| crystal | system | functional | remark | ⁷³Ge A-tensor principal component with the smallest absolute value [MHz] | germanium-73 hyperfine tensor eigenvalue with the middle absolute value [MHz] | principal ⁷³Ge HFCC of greatest magnitude [MHz] |
|---|---|---|---|---|---|---|
| Ge | substitutional Cu impurity (Cu_Ge), at the measured lattice, charge -1, spin 1, about C3v symmetry, nucleus: Ge with 4 Ge at 2.45 Å, 6.2 Å from the atom with the most spin, mean of 3 alike | hybrid DFT (HSE06) | the ground state is unsure; probably depends on the cell's size; sensitive to the k-mesh; the isotropic part lacks core polarization | -1.10 | -1.16 | -3.02 |
| hexagonal GeO2 | defect pair of the O vacancy and substitutional Al on the Ge site (V_O–Al_Ge), charge 0, spin 1/2, about C1 symmetry, nucleus: Ge with 4 O at 1.73 to 1.75 Å, 3.17 Å from the atom with the most spin | hybrid DFT (HSE06) | the isotropic part lacks core polarization | -22.5 | -22.6 | -25.9 |